Computed values

- CuScSe₂ (C2/m): HSE06 computed Eg (direct) 1.39 eV, computed band gap including spin-orbit coupling 1.31 eV